First-principles data

## CrMoN$_{2}$ [P6$_{3}$/mmc, hexagonal]
PBEsol results
remark: doubtful
mean density of states in a window of roughly ±0.2 eV centred on E$_{F}$: 0.619 states/eV per atom